crystal & symmetry & theory & bulk modulus [GPa] \\
\hline
cubic Ni$_{7}$Fe & Fm$\bar{3}$m, no. 225 & r2SCAN & 215 \\